1. otherwise clean (110)-oriented InAs surface, reaction AsH2C(CH3)3(g) + Cl* → AsHC(CH3)3* + HCl(g) (exchange with a surface group; the molecule's H atom bonds to the surface group's Cl atom, and the rest of the molecule stays on the surface) at a surface In atom, a neighbouring As bears H, 1.57 nm² cell: RPBE//r2SCAN+rVV10 (remark: not checked against measurements) adsorption energy before reaction (negative if bound) -0.16 eV, energy of the separated products relative to the separated reactants 1.01 eV
2. H-covered 4H-SiC(0001) with one adatom bound to each topmost Si, etch step (*C)2Si(OH)2 + H2O(g) → (*C)Si(OH)3 + *CH (H2O breaking the Si-C back bond; once the site has reacted with 1 H2O), 0.98 nm² cell: r2SCAN+rVV10 (remark: not checked against measurements; on the hexagonally stacked one of this polytype's two terraces) reactant adsorption energy (negative if bound) -0.42 eV, relative energy of the product (separated reactants = 0) -0.58 eV
3. Si(100)-(2×1):Cl with one Cl per dimer atom, etch step (*Si)2SnCl2 + Cl2(g) → (*Si)SnCl3 + *SiCl (Cl2 breaking the Sn-Si back bond; once the site has reacted with 1 Cl2; Sn in place of the reacting Si atom), 1.18 nm² cell: r2SCAN+rVV10 (remark: not checked against measurements; includes the strain of a crowded layer) reactant adsorption energy (negative if bound) -0.26 eV
4. β-phase Si3N4 (0001) surface functionalized with chlorine at 6.0 atoms/nm² and NH at 6.0 groups/nm², etch step (*N)2(*NH)SiCl + HCl(g) → (*N)(*NH)SiCl2 + *NH (HCl breaking the Si-N back bond (to *N)), 1.50 nm² cell: HSE06-D3(BJ)//r2SCAN+rVV10 with a ωB97M-V cluster correction (remark: not checked against measurements) reactant adsorption energy (negative if bound) -0.15 eV
5. bare monoclinic HfO2(-111), reaction Ta(NMe2)5 → Ta(NMe2)4* + NMe2* (dissociative adsorption), 1.31 nm² cell: HSE06-D3(BJ)//r2SCAN+rVV10 (remark: not checked against measurements) adsorption energy before reaction (negative if bound) -2.51 eV, product energy referenced to the separated reactants -2.46 eV, ΔE_rxn from the separated reactants to the product, at the most favourable site found -3.86 eV
6. adsorbate-free GaAs(001) with the c(4×4)α structure, reaction H2S(g) → SH* + H* (dissociative adsorption; SH goes to the Ga atom and H to the As atom) at the two atoms of one dimer (bare Ga and bare As), the dimer is the middle one of its block, 1.28 nm² cell: rev-vdW-DF2//r2SCAN+rVV10 (remark: not checked against measurements) adsorption energy before reaction (negative if bound) -0.54 eV, product energy referenced to the separated reactants -0.57 eV
7. hydroxylated wurtzite ZnO(0001) with 5.6 bridging OH/nm², reaction O-InCl2* + H2O → O-InCl(OH)* + HCl (co-reactant's ligand exchange; following O-H* + InCl3 → O-InCl2* + HCl; the grafted In is bonded to one O and one OH of the surface), 1.08 nm² cell: HSE06-D3(BJ)//r2SCAN+rVV10 (remark: not checked against measurements; the polar slab has an unscreened field) adsorption energy before reaction (negative if bound) -1.33 eV, energy of the separated products relative to the separated reactants 0.89 eV, reaction energy ΔE, separated reactants → separated products, at the most favorable site found 0.82 eV
8. non-crystalline InGaZnO4 with an adsorbate-free surface, reaction AlMe2(OiPr) → AlMe(OiPr)* + Me* (dissociative adsorption), 1.16 nm² cell: RPBE//r2SCAN+rVV10 (remark: not checked against measurements; one patch of a glass that a learned potential made) reactant adsorption energy (negative if bound) -1.67 eV, final-state energy referenced to the separated reactants -0.93 eV, ΔE_rxn relative to the separated reactants, best site found -2.51 eV
9. chlorine-passivated Si0.5Ge0.5(100)-2×1 surface with a single Cl bonded to every dimer atom, etch step (*Ge)2SiCl2 + Cl2(g) → (*Ge)SiCl3 + *GeCl (Cl2 breaking the Si-Ge back bond; once the site has reacted with 1 Cl2), at the Si that starts bonded to Cl at 2.03, Cl at 2.09, Ge at 2.37 and Ge at 2.43 Å, whose 2.43 Å bond breaks, 1.22 nm² cell: HSE06-D3(BJ)//r2SCAN+rVV10 with a ωB97M-V cluster correction (remark: not checked against measurements; includes the strain of a crowded layer; one random arrangement of the alloy) reactant adsorption energy (negative if bound) -0.23 eV, relative energy of the product (separated reactants = 0) -2.27 eV
10. α-cristobalite SiO2(101) with 4.9 single silanols per nm², reaction O-H* + SbBr3 → O-SbBr2* + HBr (first ligand exchange), 1.63 nm² cell: RPBE//r2SCAN+rVV10 (remark: not checked against measurements) adsorption energy before reaction (negative if bound) 0.12 eV, energy of the separated products relative to the separated reactants 0.77 eV, reaction energy ΔE, separated reactants → separated products, at the most favorable site found 0.68 eV, ΔE_rxn from the separated reactants to the adsorbed products, prior to desorption 0.66 eV, energy required to desorb the gaseous product 0.11 eV
11. diamond(100)-(2×1):H, one H per dimer carbon atom, etch step (*C)2(*CH)CH + H2O(g) → (*C)2(*CH)C(OH) + H2(g) (H2O replacing H), 1.01 nm² cell: HSE06-D3(BJ)//r2SCAN+rVV10 with a ωB97M-V cluster correction (remark: not checked against measurements) reactant adsorption energy (negative if bound) -0.10 eV, ΔE_rxn with reactants and products at infinite separation 0.87 eV, ΔE (separated reactants → adsorbed products) 0.81 eV, E_des of the gaseous product 0.07 eV
12. hydroxyl-covered α-Al2O3(0001) surface bearing 15.3 bridging OH groups nm⁻², reaction O-AlMe(OiPr)* + O3 → O-Al(OiPr)(OOOMe)* (oxidant's insertion; following O-H* + AlMe2(OiPr) → O-AlMe(OiPr)* + CH4; the grafted Al is bonded to one O and one OH of the surface), 1.37 nm² cell: HSE06-D3(BJ)//r2SCAN+rVV10 (remark: not checked against measurements) adsorption energy before reaction (negative if bound) -0.27 eV
13. clean (110) facet of In0.5Ga0.5As, etch step CH3Cl(g) → CH3 (on 1 As) + Cl (on 1 In) (CH3Cl breaking its C-Cl bond), 1.46 nm² cell: r2SCAN+rVV10 (remark: not checked against measurements; the alloy is an ordered stand-in) reactant adsorption energy (negative if bound) -0.58 eV, relative energy of the product (separated reactants = 0) -1.49 eV
14. H-passivated InN(000-1), reaction GaCl3(g) + H* → GaCl2* + HCl(g) (exchange with a surface group; the molecule's Cl atom bonds to the surface group's H atom, and the rest of the molecule stays on the surface) at a surface N atom, H on three top atoms in four, 1.30 nm² cell: r2SCAN+rVV10 (remark: not checked against measurements) adsorption energy before reaction (negative if bound) -3.52 eV, energy of the separated products relative to the separated reactants -0.26 eV, ΔE_rxn from the separated reactants to the adsorbed products, prior to desorption -0.68 eV, energy required to desorb the gaseous product 0.41 eV
15. clean (110) surface of GaP, reaction H2Se(g) → SeH* + H* (dissociative adsorption; SeH goes to the Ga atom and H to the P atom) at two bonded surface atoms (bare Ga and bare P), 1.25 nm² cell: HSE06-D3(BJ)//r2SCAN+rVV10 (remark: not checked against measurements) reactant adsorption energy (negative if bound) -1.11 eV, final-state energy referenced to the separated reactants -1.57 eV
16. InF3(01-12), ligand transfer F* + SiHCl(CH3)2 → H* + SiFCl(CH3)2, which hands H to a top In atom (originally bonded to 6 F), 1.17 nm² cell: r2SCAN+rVV10 (remark: not checked against measurements) adsorption energy before reaction (negative if bound) -0.44 eV
17. β-Ga2O3(010) slab hydroxylated with 5.8 terminal and 5.8 bridging OH per nm², reaction O-H* + SiCl4 → O-SiCl3* + HCl (first ligand exchange), 1.37 nm² cell: rev-vdW-DF2//r2SCAN+rVV10 (remark: not checked against measurements; includes a rearrangement of the surface; other bonds change too) reactant adsorption energy (negative if bound) -0.94 eV
18. clean (110) surface of InP, reaction In(CH3)3(g) → In(CH3)2* + CH3* (dissociative adsorption; In(CH3)2 goes to the P atom and CH3 to the In atom) at two top atoms that face each other across a trough (bare In and bare P), 1.47 nm² cell: HSE06-D3(BJ)//r2SCAN+rVV10 (remark: not checked against measurements) reactant adsorption energy (negative if bound) -1.53 eV, final-state energy referenced to the separated reactants -1.52 eV
19. bare GaN(10-10), etch step NF3(g) → 3 F (each on 1 Ga) + N (on 1 N), which frees N2, with the surface's Ga-N formed, and Ga-N and Ga-N parted (NF3 breaking its N-F bond), 0.99 nm² cell: rev-vdW-DF2//r2SCAN+rVV10 (remark: not checked against measurements) reactant adsorption energy (negative if bound) -0.28 eV, relative energy of the product (separated reactants = 0) -7.63 eV
20. bare Rh(111), etch step CCl4(g) → CCl3 (on 2 Rh) + Cl (on 3 Rh), where the CCl3 is held only through its Cl, with no bond from its C to the surface (CCl4 breaking its C-Cl bond), 0.99 nm² cell: RPBE//r2SCAN+rVV10 (remark: not checked against measurements; its electronic state is in doubt; r2SCAN+rVV10's magnetism here may be an artefact) adsorption energy before reaction (negative if bound) 0.51 eV
21. hydroxylated anatase TiO2(001), with 4.7 terminal OH per nm², reaction O-Ti(OtBu)3* + H2O → O-Ti(OH)(OtBu)2* + tBuOH (co-reactant's ligand exchange; following O-H* + Ti(OtBu)4 → O-Ti(OtBu)3* + tBuOH; the grafted Ti is bonded to one O and one OH of the surface), 1.28 nm² cell: HSE06-D3(BJ)//r2SCAN+rVV10 (remark: not checked against measurements) adsorption energy before reaction (negative if bound) -0.61 eV, energy of the separated products relative to the separated reactants 0.46 eV, reaction energy ΔE, separated reactants → separated products, at the most favorable site found 0.18 eV, ΔE_rxn from the separated reactants to the adsorbed products, prior to desorption -0.17 eV, energy required to desorb the gaseous product 0.62 eV
22. β-ZrF4(100) carrying one extra ZrF4 formula unit, ligand transfer F* + AlCl(CH3)2 → Cl* + AlF(CH3)2, which hands Cl to the added Zr atom (originally bonded to 6 F), 1.54 nm² cell: HSE06-D3(BJ)//r2SCAN+rVV10 (remark: not checked against measurements) adsorption energy before reaction (negative if bound) -1.64 eV, ΔE (separated reactants → separated products) 0.16 eV, ΔE_rxn (separated reactants → adsorbed products, before desorption) -1.73 eV, E_des(product) 1.89 eV
23. a-AlF3, ligand transfer F* + Zn(C2H5)2 → C2H5* + ZnF(C2H5), which hands C2H5 to a top Al atom (originally bonded to 5 F), 1.39 nm² cell: ωB97M-V//r2SCAN+rVV10 (remark: not checked against measurements; one site of one small amorphous model) adsorption energy before reaction (negative if bound) -0.98 eV, ΔE (separated reactants → separated products) 0.66 eV, ΔE_rxn (separated reactants → adsorbed products, before desorption) -0.03 eV, E_des(product) 0.69 eV
24. clean m-WO3(001), etch step F2(g) → F (on 1 O) + F (on 1 W) (F2 breaking its F-F bond), 1.08 nm² cell: HSE06-D3(BJ)//r2SCAN+rVV10 (remark: not checked against measurements) adsorption energy before reaction (negative if bound) -0.08 eV, energy of reaction, separated reactants to product -0.95 eV